Within DFT (r2SCAN), Ba3Si4B4O17 [#2] is found to have a ρ of 4.04 g/cm³ and a crystal binding energy relative to isolated atoms of 6.51 eV atom⁻¹.

Within DFT (r2SCAN), Sc2Ba2O5 [#98] is found to have a ρ of 5.16 g/cm³ and a crystal binding energy relative to isolated atoms of 6.30 eV atom⁻¹.

Within rev-vdW-DF2, NO3Cl (chlorine nitrate) [#4] is found to have a ρ of 1.91 g/cm³ and an energy above the convex hull of competing phases of 42 meV atom⁻¹.

Re2NaO6 [#123] was studied in DFT (r2SCAN), where its ρ equals 7.48 g/cm³, its energy above the convex hull of competing phases equals 27 meV atom⁻¹, its crystal binding energy relative to isolated atoms equals 5.53 eV atom⁻¹ and its density of states at the Fermi level equals 0.23 per eV per atom.